Simulation summary

optB88-vdW run on RhMo2Nb2Ta (#107), at 8 GPa finished: electronic density of states near the Fermi level (within about 0.4 eV) = 0.687 states/eV per atom
DFT-HSE06 run on ordered Cs0.5K0.5MgSb0.25As0.75 (#107), +1.5% biaxial strain in the (001) plane finished: lattice parameter along the a axis = 6.705 Å, c = 16.82 Å, density ρ = 3.460 g/cc, nearest-neighbor distance averaged over all atoms = 3.044 Å, d_min(Sb–first shell) = 2.905 Å, maximum first-shell bond length around antimony = 2.905 Å